Sr3Pd7Au2 (space group #166); r²SCAN; n(Pd 4d) per atom summed over filled states 9.5; centre of gravity of the occupied Pd 4d states with respect to the Fermi energy -2.39 eV; n(Au 5d) per atom summed over filled states 9.8; centre of gravity of the occupied Au 5d states with respect to the Fermi energy -4.24 eV
MgSnO3 (space group R3c); r²SCAN; n(Sn 5s) per atom summed over filled states 0.7; DOS-weighted average of E − E_VBM over occupied Sn 5s states -6.00 eV; n(Sn 5p) per atom summed over filled states 0.9; DOS-weighted average of E − E_VBM over occupied Sn 5p states -3.35 eV; n(O 2p) per atom summed over filled states 5.2; DOS-weighted average of E − E_VBM over occupied O 2p states -1.72 eV
K4La3PuTe8 (space group #166); r2SCAN+rVV10; n(K 3p) per atom summed over filled states 6.0; DOS-weighted average of E − E_VBM over occupied K 3p states -13.75 eV; n(La 5d) per atom summed over filled states 1.8; n(La 4f) per atom summed over filled states 0.2; DOS-weighted average of E − E_VBM over occupied La 4f states -1.09 eV; n(Pu 6d) per atom summed over filled states 2.1
Y3MgRhIr2In2 (space group #38); r²SCAN; n(In 5s) per atom summed over filled states 1.2; centre of gravity of the occupied In 5s states with respect to the Fermi energy -6.19 eV; n(In 5p) per atom summed over filled states 2.2; centre of gravity of the occupied In 5p states with respect to the Fermi energy -2.90 eV
C8H18S2Te (space group #15); r2SCAN+rVV10; n(Te 5p) per atom summed over filled states 3.8; DOS-weighted average of E − E_VBM over occupied Te 5p states -1.90 eV; n(S 3p) per atom summed over filled states 4.3; DOS-weighted average of E − E_VBM over occupied S 3p states -2.16 eV
SmTaO4 (space group P2/c); r²SCAN; n(Sm 5d) per atom summed over filled states 1.1; DOS-weighted average of E − E_VBM over occupied Sm 5d states -2.75 eV; n(Ta 5d) per atom summed over filled states 2.3; DOS-weighted average of E − E_VBM over occupied Ta 5d states -3.41 eV; n(O 2p) per atom summed over filled states 4.9; DOS-weighted average of E − E_VBM over occupied O 2p states -2.08 eV
Ca2ZrTiO6 (space group #14); r²SCAN; n(Zr 4d) per atom summed over filled states 1.8; DOS-weighted average of E − E_VBM over occupied Zr 4d states -2.75 eV; n(Ti 3d) per atom summed over filled states 1.9; DOS-weighted average of E − E_VBM over occupied Ti 3d states -2.78 eV; n(O 2p) per atom summed over filled states 5.1; DOS-weighted average of E − E_VBM over occupied O 2p states -1.68 eV
In8IrO8 (space group #225); r²SCAN; n(O 2p) per atom summed over filled states 4.9; centre of gravity of the occupied O 2p states with respect to the Fermi energy -3.60 eV